First-principles data

crystal	symmetry	system	theory	result
Y$_{2}$ScIn$_{2}$(101) slab	P4/mbm	7.6-Å-thick slab	HSE06	near-Fermi-level density of states (DOS, window half-width ≈ 0.2 eV) 0.649 states/eV per atom
RhCu$_{2}$In(100) slab	I-4m2	7.8-Å-thick slab	HSE06	vacuum work function 4.31 eV
ZrNb$_{2}$Si$_{2}$C$_{5}$	P3m1	arsenic-for-carbon substitution (next to 4 Nb), 1-in-20 replacement	AM05	near-Fermi-level density of states (DOS, window half-width ≈ 0.4 eV) 0.257 states/eV per atom
TiCr$_{2}$Mn	F-43m	neutral chromium-on-titanium antisite defect, 32-site supercell	r2SCAN	near-Fermi-level density of states (DOS, window half-width ≈ 0.4 eV) 0.657 states/eV per atom
Hf$_{2}$WSi$_{2}$	P4/mbm	-	LDA	theoretical E$_{g}$ 0.00 eV
BaIrGa2	P63/mmc	Zn substituting for Ga, 1 in 16	r2SCAN	cell parameter a 4.312 Å; lattice constant c 11.77 Å; ⟨d⟩ from the doped site to its 6 NNs 2.627 Å; change in cell volume per atom -0.069 %
CaNiGa$_{4}$	Pmma	-	r2SCAN	near-Fermi-level density of states (DOS, window half-width ≈ 0.4 eV) 0.287 states/eV per atom
Rb$_{2}$MoO$_{2}$S$_{2}$(001) slab	C2/c	12.7-Å-thick slab	sX-LDA	ionization potential (IP) 6.28 eV
Y4AlZn5	Amm2	-	PBEsol	ΔH$_{f}$ -0.38 eV/atom
Zr3Ru2Si4	C2/m	-	PBEsol	lowest Γ-point phonon frequency excluding acoustic modes (imaginary reported as negative) 123.5 cm^-1
TaW$_{5}$Mo$_{3}$	P-1	neutral tungsten-on-molybdenum antisite defect (site 4 of 4), 36-site supercell	r2SCAN	average outward displacement of the defect's nearest neighbors 0.003 Å; maximum host-atom displacement Δr$_{max}$ 0.007 Å
HfPt$_{6}$Ag	P4/mmm	-	PBEsol	atomic volume 15.5 Å^3/atom
Nb$_{7}$Ir$_{6}$(10-11) slab	R-3m	4.5-Å-thick slab	v2-sregTM	vacuum work function 4.25 eV
LaZnSi	P63/mmc	(11-20) surface, 4.2 Å film	r2SCAN+rVV10	vacuum work function 3.33 eV
Nb$_{2}$Zr$_{2}$B$_{3}$	C2/m	-	r2SCAN	atomic volume 15.0 Å^3/atom
RuCuAl$_{3}$(110) slab	I4mm	6.6-Å-thick slab	MVS	vacuum work function 4.59 eV